Simulation summary

Calculations on Pb1 Si1 Sn2 (No. 12) with r2SCAN yield a volumetric mass density of 6.071 g/cm³, a mean nearest-neighbour distance of 2.671 Å, a lattice parameter a of 15.12 Å, a cell length b of 4.480 Å, a c-axis length of 7.750 Å and a cell angle beta (conventional cell) of 99.85 degrees.
With BEEF-vdW, we obtain for Cu2ZnSiO4 (C2/m) a V/N of 10.9 Å3/atom.
Calculations on wurtzite Si0.5Ge0.5 (No. 186) (at 6 GPa) with MS2 yield a theoretical direct band gap of 1.163 eV.
Calculations on ordered Fe4CoSn0.5Si0.5 (No. 139) with r2SCAN yield a V/N of 12.2 Å3/atom.
With LDA+SOC, we obtain for K2RuO2F (P-3m1) a magnetic moment of 0.07 Bohr magnetons per atom.
Calculations on ZrPdGe2 (P4/nmm) with HSE06 yield a C44 of 87.27 GPa, a Poisson's ratio (Hill) of 0.262, a longitudinal sound velocity vl (polycrystalline) of 5.197 km/s, an isotropic aggregate VS of 2.953 km/s and an elastic-constant Debye temperature TD of 378.9 K.
Calculations on B1 In1 P1 Sb1 (No. 25) with r2SCAN (remark: without LO-TO splitting) yield a highest-frequency Γ mode without LO–TO splitting of 771 cm-1.
With PET-OMat-S (machine-learned potential), we obtain for AgGa7 (Fm-3m) a lowest optical phonon frequency at Γ (imaginary shown as negative) of 34.05 cm-1.
Calculations on N1 W2 (No. 194) with optB88-vdW yield a V/N of 12.4 Å3/atom.
With HSE06, we obtain for Br1 C2 N2 Rb1 (No. 12) (-0.75% biaxial strain in the (001) plane) a theoretical direct band gap of 6.740 eV.
With HSE06, we obtain for Al3 La2 Pt1 (No. 166) a lowest optical phonon frequency at Γ (imaginary shown as negative) of 80.57 cm-1.
Calculations on Au1 B3 (No. 187) with r2SCAN yield a ρ0 × λ (∥ c) of 35.07 10⁻¹⁶ Ω m².
With r2SCAN, we obtain for Mg1 Sc4 Zr1 (No. 123) a phonon-induced electrical resistivity parallel to the basal plane at room temperature of 64.96 μΩ-cm, a ρph(300 K) along c of 147.5 μΩ-cm, an EPC constant λ of 0.638 and an electronic mean free path at room temperature of 2.153 nm.
Calculations on Co1 Ni1 Pd10 (No. 139) with r2SCAN yield a DOS near EF (about ±0.4 eV) of 1.128 states/eV per atom, a spin polarisation near the Fermi level of -45.86 % and a maximum atom-resolved spin moment of 2.361 Bohr magnetons.
With LAK, we obtain for Bi1 Cl6 Hg1 Rb1 (No. 149) (remark: doubtful: it includes the strain energy of another functional's geometry) an E_form of -1.31 eV per atom.
With SOGGA, we obtain for Cd4MgSeTe4 (I-4m2) a directional harmonic mean hole mass ⟨1/mh*⟩⁻¹ of 0.208 m_0.
Calculations on Al2 Ga1 In3 Sb6 (No. 12) with PBEsol yield an elastic-constant Debye temperature TD of 202.7 K.
With r2SCAN, we obtain for Al1 Co3 Cu1 W1 (No. 139) (remark: doubtful) a K0 of 175 GPa.
Calculations on Bi1 Br1 Ca1 Sr1 (No. 160) with PET-MAD-S 1.6+D3(BJ) (machine-learned potential) yield a C44 of 15.85 GPa, a Poisson's ratio (Hill) of 0.258, a longitudinal sound velocity vl (polycrystalline) of 2.963 km/s, an isotropic aggregate VS of 1.693 km/s and an elastic-constant Debye temperature TD of 172.6 K.
Calculations on CuBiS2 (Pnma) (-2.4% uniaxial strain along [001], other dimensions held) with r2SCAN yield an E(ε) − E(0) of 3.409 meV atom⁻¹ and an applied uniaxial stress (σ > 0 for tension) of -2.141 GPa.
Calculations on Sr3Al2As4 (C2/m) with HSE06 yield a theoretical direct band gap of 1.147 eV.
With r2SCAN, we obtain for Au1 Be2 (No. 227) (on the lattice of Be2Cu) a mean nearest-neighbour distance of 2.229 Å and a mean Au-site bond distance (CN = 16) of 2.499 Å.
Calculations on Y3MoRu4 (P4/mmm) with TM yield an E_form of -0.10 eV per atom.
With AM05, we obtain for Br6 Ra2 Sr1 (No. 189) an average electron effective mass of 0.40 m_0.
Calculations on ordered Hf0.8Zr0.2S1.8Te0.2 (No. 156) (+1.5% uniaxial strain along [11-20]) with optB88-vdW yield a V/N of 23.0 Å3/atom.
Calculations on Ag2 Ba1 Si2 (No. 139) (+2% biaxial strain in the (110) plane) with LDA (VWN) yield a DOS near EF (about ±0.2 eV) of 0.366 states/eV per atom.
With PBEsol, we obtain for Na5HBr3F (Cm) (remark: without LO-TO splitting) a highest-frequency Γ mode without LO–TO splitting of 694 cm-1.
Calculations on ordered In0.75Al0.25P0.5As0.5 (No. 25) with PBEsol yield a lowest optical phonon frequency at Γ (imaginary shown as negative) of 46.63 cm-1, an average lattice thermal conductivity at room temperature of 16.84 W/mK and a directionally averaged lattice thermal conductivity at room temperature without isotope scattering of 16.87 W/mK.
Calculations on Ag2 Ir1 Ti1 (No. 123) with PET-OMat-S (machine-learned potential) yield an isotropic shear modulus μ (Hill approximation) of 49.67 GPa, a Hill-averaged Young's modulus of 134.0 GPa, a C11 of 211.3 GPa, a C12 of 166.8 GPa, a C13 of 104.3 GPa and a C33 of 183.2 GPa.
Calculations on As1 Ba4 Bi1 O8 (No. 65) (-1.5% uniaxial strain along [100]) with HSE06 yield a largest Bi–ligand distance in the first coordination shell of 2.310 Å and an average strain perpendicular to the loading direction of 0.479 %.
Calculations on Au1 Cu3 O2 (No. 3) with LDA+U yield a theoretical band-gap energy of 0.75 eV.
Calculations on Ge1 Mg2 N4 Pb1 (No. 31) with HSE12s yield a theoretical band-gap energy of 1.97 eV.